Computed values

When a tin dopant on a gallium site paired with a calcium dopant on a gallium site ($\mathrm{Sn_{Ga}}$–$\mathrm{Ca_{Ga}}$) in wurtzite GaN (charge +1, spin 1/2, about C1 symmetry, nucleus: N with 3 Ga at 1.95 to 1.99 Å and 1 Ca at 2.24 Å, with the most spin) is calculated with r²SCAN on HSE06 geometries (remark: in a test radical the isotropic part was over 25% off the all-electron value), the isotropic hyperfine parameter A$_{iso}$ of ¹⁴N is 43.8 MHz and the nitrogen-14 anisotropic hyperfine parameter (A∥ − a)/2 is 30.8 MHz.

When La on Hf's site next to Ta on Hf's site in HfZrO4 [Pc] (polar orthorhombic phase, Hf and Zr in alternate (001) planes, charge -1, spin 1/2, about C1 symmetry, nucleus: Zr with 7 O at 2.04 to 2.26 Å, 3.45 Å from the atom with the most spin) is calculated with hybrid DFT (HSE06) (remark: not checked against measurements; the sign means little, as η is near 1), the quadrupole interaction constant eQV_zz/h for zirconium-91 is 18.8 MHz and the asymmetry of the EFG tensor is 0.92.

We ran rev-vdW-DF2 on Zr(cyclo[CCHCHCHCH])Cp adsorbed on Al-terminated D023-ZrAl3(110) (remark: an adsorbate's ring lies on the surface, and has nearly left its metal) and found that its net Bader charge of the adsorbate is -0.49 e, its change in work function due to adsorption of one adsorbate per 2.45 nm² is -0.21 eV and its highest adsorbate normal-mode frequency (harmonic approximation) is 3157 cm⁻¹.

When substitutional La_Hf defect at the (010) 180° domain wall of Pca2_1 HfO$_{2}$ (tetragonal pattern preserved, polar layers aligned, ε = -2% biaxial ⊥ polar axis, q = -1, site (0, 0, 0) in the non-polar parent cell, 52 Å² of wall per defect) is calculated with r²SCAN on r²SCAN+rVV10 geometries (remark: not checked against measurements; uncorrected for its images' field, which can attract the wall), the magnitude of the energy change of the defect from one domain to the other is 0.000 eV.

When a Ga atom (bonded to 4 O; 2.84 Å from the defect) at an O vacancy (charge +2; the missing O was bonded to 3 Ga and 1 Zn; nearest metals Ga at 1.9 Å, Ga at 2.3 Å, Zn at 2.5 Å, Ga at 2.8 Å and Ga at 3.0 Å) in amorphous Ga-Zn-O with Ga:Zn = 5:1 is calculated with HSE06 on r²SCAN geometries (remark: such values missed their lab check; a learned potential made the glass; includes a lasting rearrangement of the glass), the C_Q(⁷¹Ga) is 15.5 MHz.

When an aluminum dopant on an indium site ($\mathrm{Al_{In}}$) in ZnInGaO$_{4}$ [R3m] (RTA, T = 300 K, defect concentration 1×10²⁰ cm⁻³, charge state 0, ordered model) is calculated with HSE06 (partly with r²SCAN force constants) + T-matrix and Boltzmann transport (remark: the same calculation in r2SCAN missed its lab check; the real, disordered material conducts heat much less well), the MFP below which phonons contribute 50% of the lattice thermal conductivity is 160 nm.

We ran DFT (r2SCAN) on an O atom (bonded to 3 Ga; 2.90 Å from the defect) at interstitial H (charge -1; as a hydroxyl; nearest metals Ga at 2.4 Å, Ga at 2.5 Å, Ga at 2.6 Å, Ga at 3.0 Å and In at 3.1 Å) in amorphous In-Ga-Zn oxide (In:Ga:Zn = 1:4:1) (remark: not checked against measurements; a learned potential made the glass; metals trap two of the electrons, and in HSE06 such forms are almost never as stable as charge +1; without the cell's charged background, about 0.2 eV higher per unit of positive charge; with the core hole its sign may differ) and found that its O 1s binding energy shift in the initial-state approximation, relative to the O mean in the pristine film is 0.67 eV and its initial-state O 1s core-level shift (CLS) from the same atom's binding energy in the pristine structure is 0.03 eV.

We ran PBEsol (partly with r²SCAN force constants) + T-matrix and Boltzmann transport on a boron dopant on an arsenic site ($\mathrm{B_{As}}$) in zinc-blende AlAs (neutral defect with 2 unpaired electrons, concentration 1 × 10²⁰ cm⁻³) (remark: the same calculation in r2SCAN missed its lab check; leaves out scattering by the defect's spin or reorientation; rough, as its electronic state depends on the k-points; sensitive to a small gap between the defect's levels) and found that its relative lowering of the 300 K lattice thermal conductivity is 64 % and its additional thermal resistivity at 300 K is 25 m K/kW.

When a surface Nb atom (bonded to 10 Nb, and to Mo and 2 Cl of the adsorbate; level with the adsorbate-free surface's top heavy atom; one of 4 alike) beside the adsorbed product of the step MoCl5 → MoCl4* + Cl* on bare (110)-oriented niobium surface (adsorbed at a surface density of 0.81 × 10¹⁴ per cm²) is calculated with r²SCAN+rVV10 (remark: the product may have lower forms), the lower end of the Nb–Nb bond-length range is 2.77 Å, the upper end of the Nb–Nb bond-length range is 3.42 Å, the bond length between surface Nb and adsorbate Mo is 2.58 Å and the bond length between surface Nb and adsorbate Cl is 2.74 Å.

When the surface reaction Al(CH$_{2}$CHCH$_{2}$)(CH$_{3}$)$_{2}$_ads → Al(CH$_{3}$)$_{2}$_ads + CH$_{2}$CHCH$_{2}$_ads on NiAl(100), Al termination is calculated with harmonic transition-state theory on RPBE//rev-vdW-DF2 (remark: no saddle was found on the path; further bonds break past the saddle), the log10 of the forward rate coefficient in s⁻¹ at 200 °C is 12.6, the log10 of the forward rate coefficient in s⁻¹ at 300 °C is 12.9, the log10 of the forward rate coefficient in s⁻¹ at 400 °C is 13.1, the common logarithm of the rate constant of the back reaction in s⁻¹ per site, at 300 °C and unit coverages is 5.6 and the log10 of the reaction probability per gas-surface collision at 300 °C is 0.0.

We ran LAK on r²SCAN geometries on an O atom (bonded to 2 Ga and 2 Zn; 2.92 Å from the defect) at interstitial H (charge +1; as a hydroxyl; nearest metals Zn at 2.3 Å, Ga at 2.6 Å, Ga at 2.6 Å, Zn at 2.6 Å and Zn at 2.7 Å) in amorphous Ga-Zn-O with Ga:Zn = 1:1 (remark: such values missed their lab check; a learned potential made the glass) and found that its ¹⁷O C_Q is 3.15 MHz.

We ran a mean-field microkinetic model on r²SCAN+rVV10//rev-vdW-DF2 (worse than guessing on published processes) on thermal ALD of CuAl2 on Al/Cu-terminated θ-CuAl2(101) from Cu(hfac)(cod), then AlH(CH3)2 (doses: 10 Pa for 2 s then 100 Pa for 10 s, with 5 s purges, cod: 1,5-cyclooctadiene, hfac: hexafluoroacetylacetonate) (remark: this model missed its lab check; the precursor already loosens a ligand as it lands; the model has no sink for the precursor's carbon, so any that stays limits growth; saturation is unsure, as dense layers rebuild the surface; the cycles deposit an excess of the co-reactant's metal, with solid Al2O3 favoured; the co-reactant alone keeps depositing its own metal; not yet steady) and found that its net Al deposition per ALD cycle at 400 °C is 3.3e+06 atoms/nm² and its net Cu deposition per ALD cycle at 400 °C is 0.089 atoms/nm².

When an O atom (bonded to 1 O at 1.46 Å, 2 Hf at 2.10 to 2.29 Å and 1 Zr at 2.21 Å; 2.5 Å from the defect's centre; 2.1 Å into the orthorhombic Hf0.5Zr0.5O2 from the interface) at an O vacancy with added 2 F (charge +2; 0.3 Å into the orthorhombic Hf0.5Zr0.5O2 from the interface) in a stack of o-Hf$_{0.5}$Zr$_{0.5}$O$_{2}$(100)/a-SiO$_{2}$ heterostructure is calculated with PBEsol ΔSCF on HSE06 geometries (remark: atoms' shifts narrowly missed their lab check; one small model of the interface; the alloy is an ordered stand-in; the defect has rebonded away from its first site; a final state kept from drawing electrons into an empty level), the O 1s core-level shift (CLS) referenced to the same atom in the defect-free cell is 3.22 eV, the O 1s core-level shift in the initial-state approximation, with respect to the same atom in the absence of the defect is 2.97 eV and the final-state term of ΔE$_{B}$(O 1s) relative to the same atom in the defect-free model is 0.25 eV.

We ran DD-PBE0 on HSE06 geometries on fluorine in an interstitial position paired with a substitutional sulfur impurity ($\mathrm{F_{i}}$–$\mathrm{S_{Si}}$) in diamond cubic Si [Fd$\bar{3}$m] (charge 0, spin 1/2, about Cs symmetry, nucleus: Si with 4 Si at 2.36 to 2.37 Å, 8.06 Å from the atom with the most spin) (remark: probably depends on the cell's size; sensitive to the k-mesh) and found that its N↑ − N↓ in the atom's Voronoi cell is 0.006 electrons.

We ran r²SCAN on HSE06 geometries on Li on Ga's site next to Ti on Ga's site in β-Ga2O3 [C2/m] (charge +2, spin 3/2, on the Ga site with 4 O at a mean 1.84 Å and the Ga site with 6 O at a mean 2.00 Å, about Cs symmetry, nucleus: O with 3 Ga at 1.86 to 1.99 Å, 4.9 Å from the atom with the most spin, mean of 2 alike) (remark: the ground state is unsure; in a test radical the isotropic part was over 25% off the all-electron value) and found that its isotropic ¹⁷O HFCC is -15.0 MHz and its anisotropic ¹⁷O hyperfine coupling constant b (A∥ = a + 2b) is -10.0 MHz.

When the oxidation of the Ge–Si bond in the SiGe cluster model GeH$_{2}$(SiH$_{3}$)-SiH$_{3}$ by H$_{2}$O$_{2}$ in aqueous solution (6 extra explicit H2O, [etchant] = 1 M, multistep oxidation pathway) is calculated with PBE0-D3(BJ)/SMD//B3LYP-D4 (remark: this method missed its lab check; a lower path may exist; ωB97M-V's barriers for Ge and SiGe are far above those from measured etch rates), the Gibbs free energy of activation ΔG‡ at 25 °C for the greatest climb from the reactants or any previously reached minimum is 123.3 kJ mol⁻¹ and the lg(k/s⁻¹) per bond from Eyring theory at 25 °C and c(etchant) = 1 mol/L is -8.8.